Calculated properties

Crystal; Space group; Theory; Bulk resistivity at room temperature [uOhm cm]
Zr2CdN; P63/mmc; DFT-PBEsol; 23
Re2O5; Cmmm; DFT-PBEsol; 8
TiV4B4P3; P3m1; DFT-r2SCAN; 22
lanthanum nickel dicarbide (LaNiC2); Cc; DFT-PBEsol; 102